First-principles data

- valentinite (antimony trioxide), Fe_Sb: r2SCAN with HSE06 band edges (remark: further charges may be stable) classical barrier to nonradiative capture (electron capture at charge 0) 0.01 eV
- Ba3(BO3)P (space group P6_3/mmc, hexagonal), O_P: r2SCAN with HSE06 band edges classical barrier to nonradiative capture (hole capture at charge 0) 0.11 eV
- BaNbSbO6 (space group P-31c, trigonal), W_Sb: r2SCAN with HSE06 band edges (remark: further charges may be stable) classical barrier to nonradiative capture (hole capture at charge 0) 1.66 eV
- tetragonal SrHfO3 (space group I4/mcm), Hf on Sr's site: r2SCAN with HSE06 band edges (remark: The perfect crystal gains by a distortion that a defect or a carrier set off in another calculation, so it is probably unstable at 0 K, and these numbers are for the undistorted form) classical barrier to nonradiative capture (hole capture at charge +1) 2.88 eV